First-principles data

1. orthorhombic ordered Ir₂Si₀.₅Ge₀.₅ in Pmn2₁, #31, +1.8% shear strain between [100] and [001]: r²SCAN+SOC DOS near E_F (about ±0.4 eV) 0.491 states/eV per atom
2. triclinic Co₄FePtNi₁₂ in P-1, #2: HSE12 DOS near E_F (about ±0.4 eV) 0.178 states/eV per atom, spin polarisation in the vicinity of the Fermi level 7.06 %, largest on-site spin moment 3.408 μB
3. tetragonal phosphorus(V) iodide (PI₅) in P4/nmm, #129: r²SCAN+D3(BJ) (remark: doubtful) DOS near E_F (about ±0.4 eV) 0.661 states/eV per atom
4. trigonal NbWZr₂S₈ in P3m1, #156, at 1.5 GPa: HSE06+D3(BJ) DOS near E_F (about ±0.4 eV) 0.220 states/eV per atom
5. monoclinic MgCdScN in P2/m, #10: r²SCAN+rVV10 DOS near E_F (about ±0.4 eV) 0.618 states/eV per atom
6. ZrNb3Se8 in R-3m, +1.2% biaxial strain in the (0001) plane: r²SCAN+rVV10 DOS near E_F (about ±0.4 eV) 0.535 states/eV per atom, strain-induced change in total energy 3.076 meV atom⁻¹, mean in-plane stress (negative in compression) 1.782 GPa
7. Pt3Ni5Ge3Si5 in Cm, at 3 GPa: LDA DOS near E_F (about ±0.4 eV) 0.313 states/eV per atom
8. monoclinic Ge₂Pb₇C₃ in Cm, #8: optB88-vdW DOS near E_F (about ±0.4 eV) 0.376 states/eV per atom